formula; case; theory; remark; transition-state energy relative to the adsorbed state [eV]; E_TS − E(separated reactants) [eV]; reverse reaction barrier [eV]
clean (110)-oriented InP surface; "reaction H2Se(g) → SeH* + H* (dissociative adsorption; SeH goes to the In atom and H to the P atom) at two bonded surface atoms (bare In and bare P), 1.47 nm² supercell"; rev-vdW-DF2//r2SCAN+rVV10; r2SCAN+rVV10 missed its lab check on barriers; 0.65; -0.19; 1.06